| Crystal | Symmetry | Case | Functional | Remark | ¹⁷O principal hyperfine coupling constant (smallest in magnitude) [MHz] | Intermediate-magnitude principal value of the ¹⁷O hyperfine tensor [MHz] | Largest-magnitude principal value of the ¹⁷O hyperfine tensor [MHz] | Core-polarisation term of the isotropic ¹⁷O HFCC [MHz] |
|---|---|---|---|---|---|---|---|---|
| m-hafnium(IV) oxide | - | substitutional La on the Hf site, charge +2, spin 3/2, about C1 symmetry, nucleus: O with 3 Hf at 2.09 to 2.24 Å and 1 O at 2.31 Å, 8.01 Å from the atom with the most spin | HSE06 hybrid DFT | a lower, rearranged state exists | 3.83 | 4.30 | -62.1 | 18.9 |
| magnesium monoxide | - | N-Li pair (N_O–Li_Mg), charge +1, spin 1/2, about C1 symmetry, nucleus: O with 6 Mg at 2.09 to 2.14 Å, 2.79 Å from the atom with the most spin | HSE06 hybrid DFT | this charge is never the stable one | 1.42 | 1.57 | -5.76 | 1.75 |
| corundum (aluminum(III) oxide) | - | Cu-N pair (Cu_i–N_O), charge +3, spin 3/2, about C1 symmetry, nucleus: O with 4 Al at 1.90 to 2.12 Å and 1 Cu at 1.91 Å, 2.73 Å from the atom with the most spin | HSE06 hybrid DFT | - | -3.31 | -3.69 | -35.5 | 8.51 |
| monoclinic zirconium(IV) oxide | P2_1/c | Si-Ga pair (Si_Zr–Ga_Zr), charge 0, spin 1/2, about C1 symmetry, nucleus: O with 1 O at 2.13 Å and 3 Zr at 2.16 to 2.22 Å, with the most spin | HSE06 hybrid DFT | a lower, rearranged state exists | 7.22 | 8.39 | -268 | 79.4 |
| cubic yttrium sesquioxide | - | substitutional Zn on the Y site, charge -2, spin 1/2, on the Y site with 6 O at a mean 2.28 Å, about C1 symmetry, nucleus: O with 4 Y at 2.22 to 2.29 Å, 3.67 Å from the atom with the most spin | HSE06 hybrid DFT | this charge is never the stable one | -12.8 | -13.2 | -24.4 | 2.60 |
| A-lanthanum sesquioxide | - | vacancy-Zr pair (Vac_O–Zr_La), charge +2, spin 1/2, on the O site with 4 La at a mean 2.39 Å, about C3v symmetry, nucleus: O with 1 Zr at 2.14 Å and 3 La at 2.40 to 2.49 Å, 2.4 Å from the atom with the most spin, mean of 3 alike | HSE06 hybrid DFT | - | -2.75 | -2.78 | -6.75 | 0.50 |
| hafnium zirconate | Pc | W-C pair (W_Hf–C_O), polar orthorhombic phase, Hf and Zr in alternate (001) planes, charge +1, spin 1/2, on the O site with 2 Hf and 1 Zr at a mean 2.11 Å, about C1 symmetry, nucleus: O with 2 Hf at 2.03 to 2.17 Å and 1 Zr at 2.15 Å, 2.7 Å from the atom with the most spin | HSE06 hybrid DFT | this charge is never the stable one | -5.56 | -5.57 | -17.2 | 3.01 |
| zircon-type hafnium(IV) silicate | - | substitutional Sc on the Hf site, charge 0, spin 1/2, about C1 symmetry, nucleus: O with 1 Si at 1.59 Å, 1 Hf at 2.16 Å and 1 Sc at 2.31 Å, 2.52 Å from the atom with the most spin | HSE06 hybrid DFT | a lower, rearranged state exists | 4.25 | 4.43 | -27.3 | 8.65 |
| alpha-quartz silicon(IV) oxide | P3_221 | Mg-Hf pair (Mg_Si–Hf_Si), charge -1, spin 1/2, about C1 symmetry, nucleus: O with 1 Hf at 2.01 Å and 1 Mg at 2.03 Å, with the most spin | HSE06 hybrid DFT | HSE06, which gave the structure, may spread the hole too far | 72.1 | 73.7 | -275 | 98.9 |
| zinc monoxide | - | Li-Cu pair (Li_Zn–Cu_Zn), charge 0, spin 1, about Cs symmetry, nucleus: O with 1 Cu at 1.90 Å and 3 Zn at 2.02 to 2.04 Å, 1.9 Å from the atom with the most spin, mean of 2 alike | HSE06 hybrid DFT | - | -3.81 | -8.48 | -61.3 | 17.3 |
| beta-Ga2O3 | C2/m | Ir on Ga's site, charge +2, spin 1, on the Ga site with 6 O at a mean 2.00 Å, about Cs symmetry, nucleus: O with 1 Ir at 1.91 Å and 2 Ga at 1.92 Å, 1.91 Å from the atom with the most spin | HSE06 hybrid DFT | - | -3.15 | 7.17 | -33.6 | 13.5 |
| rutile titanium(IV) oxide | - | substitutional Cr on the Ti site, charge 0, spin 1, about C2 symmetry, nucleus: O with 2 Ti at 1.90 to 1.91 Å and 1 Cr at 2.08 Å, 2.08 Å from the atom with the most spin | HSE06 hybrid DFT | - | 0.97 | 1.86 | 3.17 | -0.88 |
| bixbyite In2O3 | Ia-3 | C on O's site next to Sn on In's site, charge 0, spin 1/2, on the In site with 6 O at a mean 2.18 Å, about C1 symmetry, nucleus: O with 4 In at 2.12 to 2.32 Å, 2.98 Å from the atom with the most spin | HSE06 hybrid DFT | - | -11.0 | -11.9 | -36.2 | 6.41 |
| α-quartz GeO2 | P3121 | S on O's site, charge +1, spin 1/2, about C1 symmetry, nucleus: O with 2 Ge at 1.74 to 1.75 Å, 2.98 Å from the atom with the most spin | HSE06 hybrid DFT | a lower, rearranged state exists | -5.14 | -5.15 | -19.2 | 3.66 |